First-principles data

We ran r²SCAN, from the elastic constants on CuRu<sub>2</sub>Ti<sub>3</sub>Sb<sub>3</sub> (No. 44) and found that its longitudinal sound speed of a polycrystal is 5.39 km/s, its shear sound speed of a polycrystal is 2.82 km/s and its Debye temperature from the elastic constants is 353 K.